crystal; symmetry; functional; formation enthalpy [eV atom⁻¹]
ZrFe5O3; P31m; r2SCAN; -0.97
Nb₃Ru; Immm, no. 71; RPA@r2SCAN; -0.21
Mg2YSi2; P4/mmm; PET-OMAD-S (machine-learned potential); -0.43
AgBSe₂; C2/m, no. 12; r2SCAN; -0.12